Within LAK on r²SCAN geometries, an In atom (bonded to 5 O; 3.89 Å from the defect) at an O vacancy (charge 0; the missing O was bonded to 2 In, 1 Ga and 1 Zn; nearest metals Ga at 1.6 Å, In at 1.9 Å, Zn at 2.0 Å, In at 2.3 Å and In at 3.6 Å) in amorphous InGaZnO4 quenched at 270 K/ps (remark: such values missed their lab check, which had only other elements; a learned potential made the glass; the sign means little, as η is near 1) is found to have a C_Q(¹¹⁵In) of -170 MHz.
Within r2SCAN, an In atom (neighbours O at 2.09, 2.12, 2.21 and 2.23 Å; H at 1.74 Å; nearest metal Zn at 3.28 Å; 1.74 Å from the defect) at interstitial H (charge -1; as H on metal; nearest metals In at 1.7 Å, Zn at 2.3 Å, Ga at 3.0 Å, In at 3.4 Å and In at 3.4 Å) in amorphous In-Ga-Zn-O (In:Ga:Zn = 2:1:1) (remark: such values missed their lab check, which had only other elements; a learned potential made the glass; usually not the lowest form at this charge) is found to have a C_Q(¹¹⁵In) of -337 MHz and a η (EFG) of 0.64.
An In atom (bonded to 6 O; 3.72 Å from the defect) at an O vacancy (charge 0; the missing O was bonded to 4 In; nearest metals In at 1.8 Å, In at 2.0 Å, In at 2.6 Å, In at 3.0 Å and In at 3.7 Å) in amorphous In2O3 was studied in LAK on r²SCAN geometries (remark: such values missed their lab check, which had only other elements; a learned potential made the glass; it may ionize in a larger cell), where its C_Q(¹¹⁵In) equals 161 MHz.
An In atom (bonded to 5 O; 3.18 Å from the defect) at interstitial H (charge -1; as H on metal; nearest metals Zn at 1.7 Å, Zn at 1.8 Å, In at 2.4 Å, In at 3.2 Å and Ga at 3.2 Å) in amorphous In-Ga-Zn-O (In:Ga:Zn = 4:2:3) was studied in LAK on r²SCAN geometries (remark: such values missed their lab check, which had only other elements; a learned potential made the glass; usually not the lowest form at this charge; includes a lasting rearrangement of the glass), where its C_Q(¹¹⁵In) equals 156 MHz.
Within r2SCAN, an In atom (bonded to 5 O at 2.08 to 2.20 Å) in amorphous In-Ga-Zn-O (In:Ga:Zn = 1:3:2) (quenched sample no. 7, free of defects) (remark: such values missed their lab check, which had only other elements; a learned potential made the glass) is found to have a C_Q(¹¹⁵In) of 211 MHz and a η (EFG) of 0.25.
An In atom (bonded to 4 O; to 6 O without the defect; 2.49 Å from the defect) at interstitial H (charge -1; as a hydroxyl; nearest metals In at 2.4 Å, In at 2.5 Å, In at 2.6 Å, In at 2.7 Å and In at 2.9 Å) in amorphous In-Ga-Zn-O (In:Ga:Zn = 10:1:1) was studied in LAK on r²SCAN geometries (remark: such values missed their lab check, which had only other elements; a learned potential made the glass; the structure isn't a minimum in HSE06; it may ionize in a larger cell; metals trap two of the electrons, and in HSE06 such forms are almost never as stable as charge +1; includes a lasting rearrangement of the glass), where its C_Q(¹¹⁵In) equals 110 MHz.
Within HSE06 on r²SCAN geometries, an In atom (bonded to 5 O; 3.77 Å from the defect) at an O vacancy holding one H (charge -1; as H on metal; the missing O was bonded to 3 In and 1 Zn; nearest metals Zn at 1.9 Å, In at 2.2 Å, In at 2.6 Å, In at 3.1 Å and Zn at 3.7 Å) in amorphous In-Ga-Zn-O (In:Ga:Zn = 1:1:2) (remark: such values missed their lab check, which had only other elements; a learned potential made the glass; metals trap two of the electrons, and in HSE06 such forms are almost never as stable as charge +1; includes a lasting rearrangement of the glass) is found to have a C_Q(¹¹⁵In) of 272 MHz.
An In atom (bonded to 6 O at 2.07 to 2.61 Å) in amorphous In-Ga-Zn-O (In:Ga:Zn = 2:2:1) (quenched sample no. 8, free of defects) was studied in LAK on r²SCAN geometries (remark: such values missed their lab check, which had only other elements; a learned potential made the glass), where its C_Q(¹¹⁵In) equals -141 MHz.
An In atom (bonded to 5 O; 3.77 Å from the defect) at interstitial H (charge -1; as H on metal; nearest metals In at 1.8 Å, In at 2.0 Å, In at 2.8 Å, In at 3.0 Å and In at 3.4 Å) in amorphous In-Ga-Zn-O (In:Ga:Zn = 3:1:2) was studied in HSE06 on r²SCAN geometries (remark: such values missed their lab check, which had only other elements; a learned potential made the glass; usually not the lowest form at this charge; includes a lasting rearrangement of the glass; the sign means little, as η is near 1), where its C_Q(¹¹⁵In) equals -133 MHz.
Within LAK on r²SCAN geometries, an In atom (bonded to 5 O at 2.05 to 2.19 Å) in amorphous In-Ga-Zn-O (In:Ga:Zn = 1:3:6) (quenched sample no. 1, free of defects) (remark: such values missed their lab check, which had only other elements; a learned potential made the glass) is found to have a C_Q(¹¹⁵In) of -194 MHz.
Within HSE06 on r²SCAN geometries, an In atom (bonded to 6 O; 3.78 Å from the defect) at interstitial H (charge -1; as H on metal; nearest metals In at 2.0 Å, In at 2.0 Å, Zn at 2.8 Å, In at 2.9 Å and In at 3.8 Å) in amorphous indium-zinc oxide (1:1 In:Zn) (remark: such values missed their lab check, which had only other elements; a learned potential made the glass; usually not the lowest form at this charge; the sign means little, as η is near 1) is found to have a C_Q(¹¹⁵In) of 261 MHz.
An In atom (with a share of the trapped electrons; neighbours O at 2.03, 2.22, 2.24 and 2.27 Å; nearest metal Ga at 2.69 Å; 1.77 Å from the defect) at an O vacancy (charge 0; the missing O was bonded to 3 In and 1 Ga; nearest metals Ga at 1.4 Å, In at 1.8 Å, In at 2.3 Å, In at 2.9 Å and Ga at 3.7 Å) in amorphous In-Ga-Zn-O (In:Ga:Zn = 3:2:1) was studied in HSE06 on r²SCAN geometries (remark: such values missed their lab check, which had only other elements; a learned potential made the glass; the structure isn't a minimum in HSE06; the sign means little, as η is near 1), where its C_Q(¹¹⁵In) equals 179 MHz and its η (EFG) equals 0.89.